DFT results

Calculations on an O atom (bonded to 2 In and 2 Zn; 3.78 Å from the defect) at interstitial H (charge -1; as H on metal; nearest metals Zn at 1.6 Å, Zn at 2.6 Å, Ga at 2.7 Å, Zn at 3.1 Å and In at 3.1 Å) in a-InGaZnO4 (low density, 5.24 g/cc) with r²SCAN (remark: such values missed their lab check; a learned potential made the glass; usually not the lowest form at this charge) yield a nuclear quadrupole coupling constant C_Q of ¹⁷O of 2.30 MHz and a quadrupolar asymmetry of 0.23.